Calculated properties

SnMo₅O₈ (#14) by r2SCAN+U => me* 6.50 m_0